HfSnSSe3 (#6), two-dimensional crystal, 3 layers; LDA; work function 6.20 eV